DFT results

trigonal TiSnSi2O8 in No. 143, P3-type order, 100% pairs of dissimilar atoms
functional: PBE
energy difference ΔE with respect to the P3 arrangement having 25% dissimilar-atom pairs: -17.98 meV/atom